[transition-state theory on optB88-vdW//r²SCAN+rVV10] non-crystalline Al2O3 with 7.2 surface OH groups per square nanometer, Mo(CO)6 adsorbed on a full inhibitor layer of (dimethylamino)trimethylsilane (bound by SiMe3(NMe2) + H* → SiC3H9* + C2H7N; 2.7 per nm²), A = 1.11 nm² per cell (remark: not checked against measurements; one patch of a glass that a learned potential made; the slab has a lower form; with estimated vibrations): Arrhenius activation energy for molecular desorption (250 °C) = 0.71 eV, log10(k_des/s⁻¹) for molecular desorption at 150 °C = 7.9, log10(k_des/s⁻¹) for molecular desorption at 250 °C = 9.6, log10(k_des/s⁻¹) for molecular desorption at 350 °C = 10.6
[r²SCAN+rVV10] MoCl5-reacted AlN(0001) (N-H* → N-MoCl4*, HCl byproduct) with an initial termination of NH2 on 3/4 and NH3 on 1/4 of the top Al sites, reaction MoCl4* + H2 → MoHCl3* + HCl, A = 1.00 nm² per cell (remark: the polar slab has an unscreened field; the precursor's own reaction is doubtful): atoms-in-molecules (AIM) charge of the reacting Mo atom at the transition state = 1.99 e, atoms-in-molecules (AIM) charge of the reacting Cl atom at the transition state = -0.73 e